DFT results

AlCu (space group P42/mmc) by r2SCAN meta-GGA => density 5.681 g/cm³, mean distance to the nearest neighbour 2.597 Å, lattice constant a 5.430 Å, lattice constant c 3.589 Å, mean distance from the Cu site to its 12 nearest neighbours 2.645 Å [observed: AlCu (η, C2/m): density = 5.31 g/cm³]
CdHf (space group P4/nmm) by DFT (PBEsol) => density 11.72 g/cm³, mean distance to the nearest neighbour 3.041 Å, lattice constant a 3.052 Å, lattice constant c 8.845 Å, mean distance from the Cd site to its 14 nearest neighbours 3.253 Å
ZnBa (space group P4/mmm) by r2SCAN meta-GGA => density 4.950 g/cm³, mean distance to the nearest neighbour 3.535 Å, lattice constant a 4.082 Å, lattice constant c 4.081 Å, shortest distance from Zn to another atom 3.535 Å
SnCu2 (space group P-3m1) by r2SCAN meta-GGA => density 8.725 g/cm³, mean distance to the nearest neighbour 2.637 Å, lattice constant a 4.435 Å, lattice constant c 5.492 Å, mean distance from the Sn site to its 14 nearest neighbours 2.956 Å
ordered RuAl2.25In0.75 (space group P2/m) by r2SCAN meta-GGA => density 5.624 g/cm³, mean distance to the nearest neighbour 2.512 Å, lattice constant a 6.743 Å, lattice constant b 6.352 Å, lattice constant c 6.837 Å, β of the conventional cell 91.27 °
ZnCaBaP2 (space group Cmc21) by r2SCAN meta-GGA => density 4.069 g/cm³, mean distance to the nearest neighbour 2.708 Å, lattice constant a 4.220 Å, lattice constant b 16.86 Å, lattice constant c 6.989 Å, mean distance from the P site to its first shell of neighbours 2.842 Å
TlCl (thallium chloride) (space group Cmcm) by r²SCAN+rVV10 => density 6.773 g/cm³, mean distance to the nearest neighbour 2.973 Å, lattice constant a 4.128 Å, lattice constant b 11.87 Å, lattice constant c 4.799 Å, mean distance from the Tl site to its 5 nearest neighbours 3.140 Å [observed: TlCl (cubic, Pm-3m): density = 7 g/cm³ (293 K)]
AuNiRuV (space group Pmmm) by r2SCAN meta-GGA (remark: doubtful) => density 12.43 g/cm³, mean distance to the nearest neighbour 2.588 Å, lattice constant a 3.635 Å, lattice constant b 3.685 Å, lattice constant c 4.064 Å, mean distance from the Ni site to its 12 nearest neighbours 2.686 Å
HgNaRb2F6 (space group Fm-3m) by r2SCAN meta-GGA => density 4.997 g/cm³, mean distance to the nearest neighbour 2.361 Å, lattice constant a 8.776 Å, mean distance from the Hg site to its 6 nearest neighbours 2.169 Å
Al3Ga2PtSc3 (space group P-62m) by r2SCAN meta-GGA => density 5.761 g/cm³, mean distance to the nearest neighbour 2.668 Å, lattice constant a 6.674 Å, lattice constant c 4.113 Å, mean distance from the Pt site to its 9 nearest neighbours 2.677 Å
MgBaOPo (space group P63mc) by r2SCAN meta-GGA => density 5.617 g/cm³, mean distance to the nearest neighbour 2.333 Å, lattice constant a 4.464 Å, lattice constant c 13.25 Å, mean distance from the Mg site to its first shell of neighbours 1.894 Å
Al2GaAs3 (space group P31m) by r2SCAN meta-GGA => density 4.221 g/cm³, mean distance to the nearest neighbour 2.455 Å, lattice constant a 6.932 Å, lattice constant c 6.590 Å, mean distance from the As site to its 4 nearest neighbours 2.458 Å